Relaxed structures from a DFT study of the aqueous equilibrium [Cr(C3H4N2)(H2O)5]³⁺ + C3H4N2 ⇌ [Cr(C3H4N2)2(H2O)4]³⁺ + H2O; ligand, in any protonation state: imidazole

They can include metastable forms and fragments. Learned potentials proposed many of the starting structures.

A dissolved species (6 C, 1 Cr, 16 H, 4 N and 4 O atoms, charge +3, quartet), relaxed in B3LYP-D4 in a continuum of water:
31
pbc="F F F"
Cr 0.049 -0.757 0.665
C 0.433 -0.769 -3.51
C -0.18 -1.157 -2.348
N 0.502 -0.584 -1.285
C 1.503 0.135 -1.796
N 1.483 0.04 -3.132
H 0.219 -0.994 -4.551
H -1.048 -1.791 -2.201
H 2.228 0.715 -1.231
C -1.246 3.201 0.197
C -1.055 1.926 -0.262
N -0.457 1.185 0.747
C -0.294 1.998 1.793
N -0.757 3.217 1.486
H -1.678 4.081 -0.271
H -1.3 1.494 -1.228
H 0.147 1.73 2.75
O -0.344 -0.974 2.652
O -1.859 -1.209 0.233
O 1.958 -0.336 1.144
O 0.541 -2.733 0.588
H 2.144 0.496 -3.761
H -0.745 4.022 2.112
H 0.317 -1.436 3.197
H -1.214 -1.331 2.902
H -2.146 -2.126 0.393
H -2.565 -0.629 0.568
H 2.139 0.215 1.925
H 2.568 -1.094 1.19
H 0.187 -3.313 1.284
H 0.469 -3.222 -0.25

A dissolved species (6 C, 1 Cr, 16 H, 4 N and 4 O atoms, charge +3, quartet), relaxed in B3LYP-D4 in a continuum of water:
31
pbc="F F F"
Cr 0.493 -0.333 0.811
C -2.451 2.497 -0.124
C -2.019 1.21 0.047
N -0.689 1.247 0.436
C -0.326 2.529 0.496
N -1.37 3.302 0.165
H -3.414 2.904 -0.421
H -2.554 0.275 -0.081
H 0.657 2.906 0.767
C 0.079 -0.973 -3.31
C 0.187 -0.16 -2.214
N 0.285 -0.961 -1.086
C 0.237 -2.231 -1.495
N 0.11 -2.265 -2.828
H -0.016 -0.751 -4.369
H 0.204 0.924 -2.156
H 0.29 -3.111 -0.859
O 0.78 0.37 2.703
O 1.671 -1.933 1.255
O -1.104 -1.396 1.415
O 2.125 0.703 0.259
H -1.357 4.322 0.137
H 0.05 -3.114 -3.389
H 0.09 0.918 3.116
H 1.079 -0.261 3.38
H 1.425 -2.481 2.02
H 2.63 -1.782 1.311
H -1.183 -2.33 1.151
H -1.318 -1.356 2.364
H 2.736 0.972 0.969
H 2.671 0.361 -0.471

A dissolved species (6 C, 1 Cr, 16 H, 4 N and 4 O atoms, charge +3, quartet), relaxed in B3LYP-D4 in a continuum of water:
31
pbc="F F F"
Cr 0.954 -0.149 0.265
C -2.382 -2.181 1.782
C -1.101 -1.71 1.882
N -0.79 -1.041 0.708
C -1.863 -1.11 -0.084
N -2.833 -1.792 0.539
H -3 -2.748 2.473
H -0.39 -1.801 2.698
H -1.955 -0.687 -1.082
C -0.724 2.348 -2.655
C 0.05 1.289 -2.266
N 0.018 1.211 -0.882
C -0.762 2.202 -0.447
N -1.221 2.9 -1.495
H -0.961 2.749 -3.637
H 0.618 0.587 -2.869
H -1 2.421 0.591
O 1.171 -1.39 -1.299
O 2.719 0.766 -0.173
O 0.783 1.056 1.864
O 1.976 -1.473 1.427
H -3.754 -1.987 0.147
H -1.839 3.709 -1.433
H 2.051 -1.435 -1.713
H 0.855 -2.306 -1.204
H 2.803 1.28 -0.995
H 3.534 0.242 -0.084
H 1.565 1.593 2.086
H 0.444 0.694 2.702
H 2.485 -1.116 2.175
H 2.549 -2.12 0.979

A dissolved species with 12 outer waters (6 C, 1 Cr, 40 H, 4 N and 16 O atoms, charge +3, quartet), relaxed in B3LYP-D4 in a continuum of water:
67
pbc="F F F"
Cr -0.378 -0.664 -0.204
C -3.62 -2.44 1.832
C -2.32 -2.017 1.745
N -2.118 -1.464 0.491
C -3.273 -1.554 -0.166
N -4.195 -2.139 0.616
H -4.174 -2.921 2.633
H -1.523 -2.07 2.48
H -3.465 -1.215 -1.18
C -2.151 0.882 -3.707
C -1.417 -0.056 -3.029
N -1.362 0.311 -1.696
C -2.05 1.448 -1.577
N -2.539 1.815 -2.771
H -2.425 0.964 -4.755
H -0.933 -0.956 -3.396
H -2.2 2.006 -0.658
O -0.202 -2.283 -1.385
O 1.334 0.105 -0.942
O -0.63 0.897 0.979
O 0.669 -1.617 1.227
H -5.16 -2.325 0.346
H -3.105 2.666 -2.953
H 0.686 -2.371 -1.805
H -0.373 -3.16 -0.927
H 1.253 1.029 -1.329
H 2.135 0.138 -0.331
H 0.11 1.422 1.409
H -1.454 0.989 1.533
H 1.184 -1.066 1.88
H 1.274 -2.343 0.917
O -4.079 4.116 -3.334
H -3.543 4.919 -3.432
H -4.734 4.343 -2.654
O -2.869 1.196 2.381
H -2.749 1.75 3.169
H -3.171 0.34 2.724
O 3.078 2.931 0.257
H 3.826 3.54 0.346
H 3.451 2.019 0.306
O 2.152 -0.139 2.869
H 2.281 -0.353 3.805
H 1.824 0.794 2.823
O 3.529 0.248 0.507
H 4.123 -0.443 0.124
H 3.291 -0.029 1.417
O 1.292 2.594 -1.805
H 0.453 3.028 -1.59
H 1.93 2.901 -1.118
O -0.39 -4.56 -0.071
H 0.568 -4.512 0.139
H -0.496 -5.356 -0.614
O 2.195 -3.611 0.257
H 3.016 -3.867 0.704
H 2.459 -3.264 -0.618
O 1.228 2.292 2.188
H 0.85 3.023 2.735
H 1.883 2.688 1.567
O 2.442 -2.124 -2.206
H 2.599 -2.205 -3.159
H 2.218 -1.183 -2.039
O 4.949 -1.635 -0.869
H 5.257 -2.416 -0.384
H 4.181 -1.947 -1.391
O 0.147 4.285 3.721
H -0.094 3.984 4.612
H -0.676 4.645 3.354
